DFT results

S on O's site next to S on O's site in alpha-quartz SiO2 in P3221 (in its lowest form at each charge) was studied in r2SCAN (remark: the supercell may bias an open shell's anisotropy; not checked against measurements), where its lowest principal elastic dipole moment at charge +1 and EF = Ev (positive sign: defect expands the lattice) equals 1.4 eV, its intermediate principal value of the elastic dipole tensor (positive = expansive) for charge state +1, Fermi level at the VBM equals 4.3 eV and its highest elastic dipole principal value for the defect with charge +1, Fermi level at the top of the valence band (expansion positive) equals 15.4 eV. Within LDA, an anatase cell of 16 TiO₂ units with 1 Dy and 1 Ta occupying Ti positions (most stable arrangement identified, cell fully relaxed at 0 GPa) (remark: the same calculation in r2SCAN+rVV10 missed its lab check; the rutile cell can't hold a distortion that may lower it; these methods wrongly put other TiO2 phases below rutile) is found to have an E_rel (rutile reference) of -22.1 meV per formula unit. Within HSE06 on r²SCAN+rVV10 geometries, La substituting for Hf at the 180° domain wall on (010) in ferroelectric orthorhombic (Pca2_1) HfO₂ (with the tetragonal pattern reversed and the polar layers in register, which is locally Pbca, at +1% biaxial strain across the polar axis, charge -1, defect at (0, 0, 0) of the non-polar parent's cell, one defect per 53 Å² of wall, wall moving with oxygen crossing the cation plane) (remark: not checked against measurements) is found to have a total barrier to moving the same area of domain wall with no defect present of 0.973 eV. Si₃H₈* dissociation to SiH₃SiH₂SiH₂* + H* on the (110) face of Si-terminated Mo₃Si carrying 3.7 N(CH₃)₂ per nm² (cell cross-section 1.35 nm^2) was studied in optB88-vdW//rev-vdW-DF2 (remark: the same calculation in rev-vdW-DF2 missed its lab check on clean surfaces' barriers; the layer rearranges into a higher form than its reference, and a lower one may exist; the search may have missed a lower arrangement of the layer), where its reverse reaction barrier with respect to separately adsorbed products equals 0.50 eV, its transition-state energy relative to the gas-phase reactant equals -1.17 eV and its coverage-induced shift of the transition-state energy from its clean-surface value, both relative to the gas phase equals 0.62 eV. Within r2SCAN, an O atom (bonded to 3 Ga; 2.55 Å from the defect) at an O vacancy with one H 2.2 Å away (charge -1; as H on metal; the missing O was bonded to 1 In, 1 Ga and 1 Zn; the metals nearest to the vacant site are In at 1.6 Å, Ga at 1.7 Å, Zn at 2.5 Å, Zn at 2.7 Å and Ga at 3.7 Å) in amorphous InGaZnO₄ (remark: such values missed their lab check; a learned potential made the glass; metals trap two of the electrons, and in HSE06 such forms are almost never as stable as charge +1) is found to have a ¹⁷O quadrupole coupling C_Q (eQV_zz/h) of 5.68 MHz and an EFG asymmetry parameter η of 0.49. Within HSE06, a V_O–2H complex near the Al₂O₃/Ga-terminated GaAs(001) interface (0.1 Å into the amorphous Al2O3 from interface 1, the upper cation-terminated (001) face of GaAs against Al2O3) (remark: one site in one model; a metastable level; includes a wider rearrangement of the stack; this method missed its lab check) is found to have a thermodynamic charge-state transition energy (+1/0) from the valence band top of GaAs of 0.15 eV and a thermodynamic charge-state transition energy (-1/-2) from the valence band top of GaAs of 0.77 eV. Ge_Si substitutional defect at a 90° Shockley partial with Si core in cubic silicon carbide (SiC) in F4̄3m (Burgers vector 1/6⟨112⟩, line along ⟨110⟩, glide plane (111), core structure: glide set, with the double-period reconstruction, one defect per 12.3 Å of line) was studied in dielectric-dependent r²SCAN hybrid on r²SCAN geometries (remark: the same calculation in r2SCAN missed its lab check in Si), where its Eb to the dislocation (q = 0, Eb > 0 attractive) equals 0.29 eV. the gas-phase ligand exchange WHCl5 + BH3 → WH2Cl4 + BH2Cl was studied in ωB97X-D3(BJ), where its W–Cl bond distance (reacting bond, first reactant) equals 2.28 angstrom, its Mayer's bond order for the reacting tungsten-chlorine bond in the first-listed reactant equals 1.12, its W partial charge in the first reactant (Hirshfeld scheme) equals 0.53 e, its second reactant's reacting B–H bond length equals 1.20 angstrom, its MBO(B–H) for the reacting bond in the second reactant equals 0.98 and its Hirshfeld partial charge on the B atom of the second reactant equals 0.18 e. An O atom (bonded to 1 Ga and 2 Zn; 2.22 Å from the defect) at interstitial H (charge +1; as a hydroxyl; nearest metals Zn at 2.5 Å, Ga at 2.5 Å, Zn at 2.6 Å, Zn at 2.9 Å and Zn at 3.1 Å) in amorphous oxide of Ga and Zn in the atomic ratio 1:2 was studied in r2SCAN (remark: such values missed their lab check; a learned potential made the glass), where its ¹⁷O quadrupole coupling C_Q (eQV_zz/h) equals -4.16 MHz and its EFG asymmetry parameter η equals 0.77. Within r²SCAN ΔSCF on r²SCAN+rVV10 geometries, an O atom (bonded to P, and to Al of the surface) of intact adsorbed BuPO3H2 on amorphous Al₂O₃ with a surface OH density of 7.2 nm⁻² (at a coverage of 0.45/nm²) (remark: its lab check passed, but had no case like this; one small patch, and a learned potential made the glass; the surface is metastable, as it has a lower form) is found to have an O 1s BE (vs. E_vac of the adsorbate-free surface, one-point calibration to experiment) of 537.33 eV, a ΔEB(O 1s) relative to the substrate line of 1.30 eV, an initial-state term of ΔEB(O 1s) relative to the substrate line of 0.79 eV and an O 1s final-state shift vs. the substrate line of 0.51 eV. Within DD-RSH-CAM, Li on B's site in BN in F-43m is found to have a nearest-neighbor Li-N distance (charge state +1) of 1.77 angstrom, a lithium displacement from the lattice site in the +1 charge state of 0.10 angstrom, a nearest-neighbor Li-N distance (charge state 0) of 1.72 angstrom, a lithium displacement from the lattice site in the 0 charge state of 0.00 angstrom, a nearest-neighbor Li-N distance (charge state -1) of 1.71 angstrom and a lithium displacement from the lattice site in the -1 charge state of 0.05 angstrom. cubic BN (F-43m) with Se on 3.12% of the N sites (2.7×10²¹ cm⁻³) (periodic array of neutral dopants, at the undoped r2SCAN lattice, no spin-orbit coupling) was studied in TASK on r²SCAN geometries (remark: the same calculation in HSE06 missed its lab check; the Fermi level is uncertain), where its Fermi level relative to the valence band maximum equals 5.680 eV.